DFT results

| Compound | Space group | System | Functional | Remark | Result |
|---|---|---|---|---|---|
| cubic yttria | - | complex of a silicon substitutional on yttrium and a germanium substitutional on yttrium, charge +1, spin 1/2, on the Y site with 6 O at a mean 2.28 Å and the Y site with 6 O at a mean 2.28 Å, about C1 symmetry, nucleus: O with 3 Y at 2.17 to 2.24 Å, 2.59 Å from the atom with the most spin, the higher in isotropic coupling's size of 2 such | hybrid DFT (HSE06) | this charge is never the stable one | p-projected spin magnetization within the atom's PAW sphere 0.056 electrons |
| monoclinic gallium(III) oxide | - | complex of a gallium self-interstitial and a calcium substitutional on gallium, 0 charge state, on the gallium site with 6 oxygen neighbors between 1.94 and 2.07 Å | DFT (r2SCAN) | - | Bader effective charge of an individual Ga atom at a distance of 3.9 Å from the defect center 1.30 e; Bader effective charge of an individual O atom at a distance of 3.9 Å from the defect center -1.32 e; Bader effective charge of an individual Ga atom at a distance of 4.3 Å from the defect center 2.00 e; Bader effective charge of an individual O atom at a distance of 6.3 Å from the defect center -1.31 e |
| amorphous In2O3 | - | O atom (bonded to 3 In; 2.73 Å from the defect) at interstitial H (charge -1; as a hydroxyl; nearest metals In at 2.4 Å, In at 2.5 Å, In at 2.7 Å, In at 2.9 Å and In at 2.9 Å) | LAK on r2SCAN geometries | such values missed their lab check; a learned potential made the glass; it may ionize in a larger cell; metals trap two of the electrons, and in HSE06 such forms are almost never as stable as charge +1; includes a lasting rearrangement of the glass | ¹⁷O NMR quadrupolar coupling parameter C_Q 3.95 MHz |
| first saddle point on the aqueous pathway for Si-Si bond cleavage in Si(SiH₃)(OH)₂-SiH₃ (Si cluster model) by HF₂⁻ | - | 1 further explicit water, etchant at 1 mol/L, associative path; at this point: Si-F forms | B3LYP-D4/C-PCM | the vibrations don't confirm a saddle | internuclear distance of the scissile Si–Si bond to the leaving group 2.340 Å; magnitude of the imaginary wavenumber 30 cm^-1; bond-forming Si–F distance 2.309 Å; angle of the bond being formed to the leaving-group bond 75 degrees |
| 2H⁺/2e⁻ reduction of [As(C₆H₄O₂)(OH)₄]⁻ to [AsO(C₆H₄O₂)]⁻ and 3 H₂O in water | - | ligand, in any protonation state: catecholate | PBE0-D3(BJ)/SMD//B3LYP-D4 with no outer waters | the same calculation in ωB97M-V/SMD missed its lab check; the method's mean absolute error on like measurements is 0.38 V | standard reduction potential E° versus the standard hydrogen electrode 0.48 V |
| polar orthorhombic (Pca21) HfO2 with Y on 6.25% of the cation sites and compensating vacancies on 1.56% of the O sites | - | (111) film at +3% biaxial strain, one quasi-random Hf30Y2O63 cell, uniform polarization reversal with oxygen crossing the cation planes, through Pbcm | HSE06 on r2SCAN+rVV10 geometries | - | calculated E_g (at the transition state) 4.95 eV |
| HfO2/nitrided SiO2 on Si(001) | - | Hf atom (bonded to 5 O at 1.97 to 2.29 Å and 1 N at 2.25 Å; 2.1 Å into the amorphous HfO2 from the SiO2/HfO2 interface nearest the channel's upper face) in a stack | PBEsol ΔSCF on HSE06 geometries | atoms' shifts narrowly missed their lab check; one small model of the interface; a final state kept from drawing electrons into an empty level; the frozen core made Hf's shifts 21% too large in test molecules | hafnium 4f binding energy minus its average over the interior of the amorphous HfO₂ layer -0.47 eV; initial-state Hf 4f core-level shift with respect to the average line position inside the a-HfO₂ -0.48 eV; electronic relaxation contribution to the Hf 4f BE shift from the average over interior hafnium atoms of the amorphous HfO₂ 0.01 eV |
| FeSi-type RuSi | P213 | interstitial Pd | DD-RSH-CAM | an unsure finite-size correction; a lower state may be missing; spin-orbit coupling matters here, and is left out; may be too deep; less sure for a partly filled d or f shell; this method missed its lab check | acceptor level (0/1−) above E_v 0.20 eV; acceptor level (0/1−) below E_c 0.26 eV |
| clean NiAl(110) | - | surface Ni atom (bonded to 6 Al and 4 Ni, and to Cl and W of the adsorbate; level with the adsorbate-free surface's top heavy atom) beside intact adsorbed WCl6, at a coverage of 1.08/nm² | r2SCAN on r2SCAN+rVV10 geometries | partly dissociated, with a bond stretched by over 18%; may be in another magnetic state; at best metastable, as a reacted form is lower | Ni Bader charge (ground state) -1.14 e; final-state partial charge on Ni from Bader analysis, including the charge of the core hole -0.40 e |
| amorphous In-Ga-O with In:Ga = 1:5 | - | O atom (bonded to 1 In and 2 Ga; 3.01 Å from the defect) (the lower in coupling of 2 such) at interstitial H (charge -1; as H on metal; nearest metals Ga at 1.5 Å, In at 2.5 Å, Ga at 2.8 Å, Ga at 2.9 Å and Ga at 3.2 Å) | HSE06 on r2SCAN geometries | such values missed their lab check; a learned potential made the glass; usually not the lowest form at this charge | ¹⁷O NMR quadrupolar coupling parameter C_Q 5.49 MHz |
| interstitial O₂ molecule in amorphous In-Ga-Zn oxide (In:Ga:Zn = 1:4:1) | - | void-adjacent site average | DD-PBE0 | a learned potential made the glass; not checked against measurements; it may sooner change its charge at most sites; a lower hop is often missed; one hop doesn't show how mobile it is | smallest site-to-site hopping barrier of O₂ (one hop, charge 0) 2.28 eV |
| non-crystalline HfO₂ carrying 6.7 OH per nm² of surface | - | C atom (in C6H17HfN2O; bonded to 2 H, N and C; 2.5 Å above the adsorbate-free surface's top heavy atom) of the adsorbed product of the step O-Hf(NEtMe)3* + H2O → O-Hf(NEtMe)2(OH)* + HNEtMe (earlier: Hf(NEtMe)4 binds at O-H and loses NEtMe as HNEtMe), at a coverage of 0.84/nm² | r2SCAN+rVV10 | one small patch, and a learned potential made the glass; the product may have lower forms | smallest bond length d(C–H) 1.09 Å; largest bond length d(C–H) 1.10 Å; C–N bond length 1.46 Å; C–C bond length 1.53 Å |
| wurtzite aluminum nitride | - | complex of a nitrogen monovacancy and a zirconium substitutional on aluminum, charge -2, atom: Al with 3 N at 1.97 to 1.98 Å, 1.8 Å from the defect | DFT (r2SCAN) | the vacancy's electrons may be shared out unevenly | net Bader charge on Al in the ground state 1.48 e; defect-induced change in the Bader charge on aluminum -0.92 e |
| amorphous phase of In-Ga-Zn-O with 1:2:1 cation stoichiometry | - | H atom (neighbours Zn at 1.62 Å (which has 3 O), In at 1.80 Å (5 O); nearest O at 2.64 and 2.72 Å; H at 1.90 Å) at an O vacancy holding two H (charge 0; as two H on metals; the missing O was bonded to 2 In, 1 Ga and 1 Zn; nearest metals Zn at 2.1 Å, In at 2.2 Å, Ga at 2.3 Å, In at 2.4 Å and In at 3.3 Å) | DFT (r2SCAN) | such values missed their lab check, which had only other elements; a learned potential made the glass | ²H C_Q 0.093 MHz; EFG tensor asymmetry 0.15 |
| reaction Mo(CH2CHCH2)Cp(CO)2* → Mo(CH2CHCH2)Cp(CO)* + CO* on Mo(110) precovered with 9.1 CO per nm² | - | slab area 1.75 × 10⁻¹⁴ cm² per cell | RPBE//rev-vdW-DF2 | any barrier to entering the layer is left out | apparent activation barrier, referenced to the gas-phase reactant 3.00 eV |
| gas-phase reaction WO(OH)₂Cl₂ + H₂O → WO(OH)₃Cl + HCl | - | - | transition-state theory with Eckart tunneling on PW6B95-D3(BJ)//ωB97X-D3(BJ) | the same calculation in ωB97M-V missed its lab check on rates | log10 of the high-pressure-limit rate constant (cm³ molecule⁻¹ s⁻¹) at 100 °C -15.3; log10 of the high-pressure-limit rate constant (cm³ molecule⁻¹ s⁻¹) at 200 °C -15.0; log10 of the high-pressure-limit rate constant (cm³ molecule⁻¹ s⁻¹) at 300 °C -14.7; log10 of the high-pressure-limit rate constant (cm³ molecule⁻¹ s⁻¹) at 400 °C -14.5 |